Compound  System  Method  Remark  Result
InGaZnO4 in a low-density amorphous state at 5.53 g/cm³  O atom (bonded to 3 Ga; to 3 Ga and 1 Zn without the defect; 2.98 Å from the defect) at interstitial H (charge -1; as H on metal; nearest metals Zn at 1.7 Å, In at 1.9 Å, Ga at 3.1 Å, Ga at 3.4 Å and Zn at 3.4 Å)  LAK on r2SCAN geometries  such values missed their lab check; a learned potential made the glass; usually not the lowest form at this charge  ¹⁷O quadrupolar coupling constant C_Q 4.45 MHz
amorphous SiO2 surface with an OH density of 4.1 nm⁻²  etch step (*O)SiF3 + HCl(g) → *OH + SiClF3(g) (HCl breaking the last Si-O back bond; once the site has reacted with 2 HF), initial bond lengths at one Si site: Si–F 1.57, 1.57, 1.57 Å, Si–O 1.59 Å, cell area 1.45 nm²  ωB97M-V//r2SCAN+rVV10 with a CCSD(T) cluster correction  r2SCAN+rVV10 missed its lab check on barriers; one patch of a glass that a learned potential made; one site of one small amorphous model; the surface is metastable, as it has a lower form  activation barrier relative to the adsorbed state 1.62 eV; transition state energy with respect to the separated reactants 1.13 eV; reverse activation barrier relative to the adsorbed products 0.72 eV